Simulation summary

Compound  System  Theory  Remark  Result
otherwise H-covered Si(001)-2×1  reaction GeH3* + H* → GeH2* + H2(g) (elimination from an adsorbed fragment; the group's H leaves with the other site's H) at neighbouring atoms of two dimers in one row (Si-GeH3 and Si-H), 2.36 nm² cell  transition-state theory on ωB97M-V//r2SCAN+rVV10  not checked against measurements  log10[k(400 °C)/s⁻¹] -9.8; log10[k(600 °C)/s⁻¹] -4.5; log10[k(800 °C)/s⁻¹] -1.2; log10[k(1000 °C)/s⁻¹] 1.1
F-covered Pt(111) (3.7 F atoms per nm² on the terrace)  etch step *PtF3 + *F → PtF4(g) (the Pt is an adatom, and takes F from the terrace), surface area of 1.07 nm² per cell  transition-state theory on r2SCAN+rVV10  not checked against measurements; its electronic state is in doubt; the products lie above the transition state  lg(k/s⁻¹) for passage over the barrier at 25 °C 2.0; lg(k/s⁻¹) for passage over the barrier at 250 °C 6.8; lg(k/s⁻¹) for passage over the barrier at 600 °C 9.3
H-passivated Si0.5Ge0.5(001)-(2×1) strained to the Si lattice constant (−2.0%)  reaction Si2H6(g) + H* → SiH3* + SiH4(g) (exchange with a surface group; the molecule's Si atom gives one of its own H atoms to the leaving group, and takes the surface's) at a surface Si atom, A = 2.36 nm² per surface cell  transition-state theory on HSE06-D3(BJ)//r2SCAN+rVV10  not checked against measurements; one random arrangement of the alloy  base-10 logarithm of the rate constant (s⁻¹) at 800 °C, with the adsorbed state as the initial state 4.0; base-10 logarithm of the rate constant (s⁻¹) at 1000 °C, with the adsorbed state as the initial state 5.4
clean Si(001)-(2×1) surface  reaction SiH3CH3(g) → SiH2CH3* + H* (dissociative adsorption; SiH2CH3 goes to the As atom and H to the Si atom) at the two atoms of one dimer (bare Si and bare As), A = 2.36 nm² per surface cell  transition-state theory on rev-vdW-DF2//r2SCAN+rVV10  r2SCAN+rVV10 missed its lab check on barriers  base-10 logarithm of the rate constant (s⁻¹) at 800 °C, with the adsorbed state as the initial state 9.2; base-10 logarithm of the rate constant (s⁻¹) at 1000 °C, with the adsorbed state as the initial state 9.6
clean GaN(10-10) surface with one substitutional indium atom at the nearest like top-layer site not directly bonded to the reacting site  reaction NH3(g) → NH2* + H* (dissociative adsorption; NH2 goes to the Ga atom and H to the N atom) at two bonded surface atoms (bare Ga and bare N), A = 1.32 nm² per surface cell  transition-state theory on HSE06-D3(BJ)//r2SCAN+rVV10  r2SCAN+rVV10 missed its lab check on barriers; the adsorbed state is at another site  base-10 logarithm of the rate constant (s⁻¹) at 700 °C, with the adsorbed state as the initial state 9.1; base-10 logarithm of the rate constant (s⁻¹) at 900 °C, with the adsorbed state as the initial state 9.8; base-10 logarithm of the rate constant (s⁻¹) at 1100 °C, with the adsorbed state as the initial state 10.4
F-covered W(110) (3.5 F atoms per nm² on the terrace)  etch step *WF3 + *F → WF4(g) (the W is an adatom, and takes F from the terrace), surface area of 1.13 nm² per cell  transition-state theory on rev-vdW-DF2//r2SCAN+rVV10  not checked against measurements; the products lie above the transition state  lg(k/s⁻¹) for passage over the barrier at 25 °C -3.0; lg(k/s⁻¹) for passage over the barrier at 250 °C 3.8; lg(k/s⁻¹) for passage over the barrier at 600 °C 7.4
CuCl (110)  ligand transfer Cl* + H(Me2amd) → Me2amd* + HCl (Me2amd = N,N'-dimethylacetamidinate), which hands Me2amd to a top Cu atom (originally bonded to 3 Cl), surface area of 1.60 nm² per cell  transition-state theory on RPBE//r2SCAN+rVV10  r2SCAN+rVV10 missed its lab check on barriers; a higher saddle may lie on the way; the products lie above the transition state; the whole slab distorted, so it may not be the real surface  base-10 logarithm of the forward rate constant in s⁻¹ at 150 °C, with the adsorbed state as the initial state -5.7; base-10 logarithm of the forward rate constant in s⁻¹ at 250 °C, with the adsorbed state as the initial state -2.3; base-10 logarithm of the forward rate constant in s⁻¹ at 350 °C, with the adsorbed state as the initial state 0.0
clean Si(001)-(2×1) surface  reaction Si2H6(g) → Si2H5* + H* (dissociative adsorption; Si2H5 goes to the Ga atom and H to the Si atom) at the two atoms of one dimer (bare Si and bare Ga), A = 2.36 nm² per surface cell  transition-state theory on r2SCAN+rVV10  this method missed its lab check on barriers; one fragment hasn't reached its own site  base-10 logarithm of the rate constant (s⁻¹) at 800 °C, with the adsorbed state as the initial state 10.1; base-10 logarithm of the rate constant (s⁻¹) at 1000 °C, with the adsorbed state as the initial state 10.4
fluorinated (-111) facet of m-HfO2 carrying 18.3 F per square nanometre  ligand transfer F* + AlH(CH3)2 → H* + AlF(CH3)2, which hands H to a top Hf atom (originally bonded to 5 F and 3 O), surface area of 1.31 nm² per cell  transition-state theory on r2SCAN+rVV10  this method missed its lab check on barriers; a lower path may exist; other bonds change too; the products lie above the transition state; the starting site has a lower form; the surface is metastable, as it has a lower form  base-10 logarithm of the forward rate constant in s⁻¹ at 150 °C, with the adsorbed state as the initial state -0.2; base-10 logarithm of the forward rate constant in s⁻¹ at 250 °C, with the adsorbed state as the initial state 2.3; base-10 logarithm of the forward rate constant in s⁻¹ at 350 °C, with the adsorbed state as the initial state 4.0
TiN(100) clean surface  reaction MoF6 → MoF5* + F* (dissociative adsorption), A = 1.16 nm² per surface cell  transition-state theory on RPBE//r2SCAN+rVV10  r2SCAN+rVV10 missed its lab check on barriers; a higher saddle may lie on the way; a structure isn't fully relaxed; its electronic state is in doubt; the path was followed in a higher electronic state  base-10 logarithm of the rate constant (s⁻¹) at 100 °C, with the adsorbed state as the initial state 0.7; base-10 logarithm of the rate constant (s⁻¹) at 200 °C, with the adsorbed state as the initial state 3.1; base-10 logarithm of the rate constant (s⁻¹) at 300 °C, with the adsorbed state as the initial state 4.6; base-10 logarithm of the rate constant (s⁻¹) at 400 °C, with the adsorbed state as the initial state 5.7
bare Ru(0001)  reaction Co(C5H5)(CO)* → Co(C5H5)* + CO* (further dissociation; following CoCp(CO)2 → Co(C5H5)(CO)* + CO*; the grafted Co is bonded to three Ru of the surface), 1.01 nm² cell  transition-state theory on r2SCAN+rVV10  not checked against measurements; a structure isn't fully relaxed  log10[k(100 °C)/s⁻¹] 7.5; log10[k(200 °C)/s⁻¹] 8.7; log10[k(300 °C)/s⁻¹] 9.5; log10[k(400 °C)/s⁻¹] 10.0
GaN(0001) with H background coverage around the reaction site  reaction NH2* + H* → NH3(g) (recombinative desorption) at two neighbouring top atoms (Al-NH2 and Ga-H), 0.75 ML H coverage, 1.05 nm² surface cell  transition-state theory on RPBE//r2SCAN+rVV10  r2SCAN+rVV10 missed its lab check on barriers; the products lie above the transition state  log10[k(700 °C)/s⁻¹] 6.3; log10[k(900 °C)/s⁻¹] 7.4; log10[k(1100 °C)/s⁻¹] 8.2
AlN(10-10) with Al-NH2 and N-H surface groups, one on each top Al and N atom  reaction N-H* + N-AlMe2* → (N)2AlMe* + CH4 (later ligand exchange; following N-H* + AlMe3 → N-AlMe2* + CH4; the grafted Al is bonded to one N and one NH2 of the surface), A = 0.93 nm² per surface cell  transition-state theory on HSE06-D3(BJ)//r2SCAN+rVV10  r2SCAN+rVV10 missed its lab check on barriers; a higher saddle may lie on the way; a lower path may exist  log10[k(100 °C)/s⁻¹] -7.5; log10[k(200 °C)/s⁻¹] -3.2; log10[k(300 °C)/s⁻¹] -0.4; log10[k(400 °C)/s⁻¹] 1.6
single-silanol-terminated (101) surface of α-cristobalite SiO2 with a hydroxyl density of 4.9 nm⁻²  etch step (*O)3SiF + H2O(g) + H2O(g) → (*O)2SiF(OH) + *OH + H2O(g) (H2O breaking the Si-O back bond, with a second H2O as the proton's relay), simulation cell of 1.63 nm²  transition-state theory on HSE06-D3(BJ)//r2SCAN+rVV10 with a ωB97M-V cluster correction  r2SCAN+rVV10 missed its lab check on barriers; the products lie above the transition state  log10 of the forward rate constant (s⁻¹) at 25 °C, starting from the adsorbed reactant -12.7; log10 of the forward rate constant (s⁻¹) at 250 °C, starting from the adsorbed reactant -2.7; log10 of the forward rate constant (s⁻¹) at 600 °C, starting from the adsorbed reactant 2.6
H-saturated 4H-SiC(11-20)  reaction SiH2(g) + H* → SiH3* (insertion in a surface bond) at a surface Si atom, A = 1.07 nm² per surface cell  transition-state theory on rev-vdW-DF2//r2SCAN+rVV10  not checked against measurements  base-10 logarithm of the rate constant (s⁻¹) at 1100 °C, with the adsorbed state as the initial state 12.5; base-10 logarithm of the rate constant (s⁻¹) at 1350 °C, with the adsorbed state as the initial state 12.5; base-10 logarithm of the rate constant (s⁻¹) at 1600 °C, with the adsorbed state as the initial state 12.5
O-covered Ir(111) (1.0 O atoms per nm² on the terrace)  etch step *IrO + *O → IrO2(g) (the Ir is an adatom, and takes O from the terrace), surface area of 1.02 nm² per cell  transition-state theory on r2SCAN+rVV10  not checked against measurements; a higher saddle may lie on the way; the products lie above the transition state  lg(k/s⁻¹) for passage over the barrier at 25 °C -4.5; lg(k/s⁻¹) for passage over the barrier at 250 °C 3.0; lg(k/s⁻¹) for passage over the barrier at 600 °C 7.0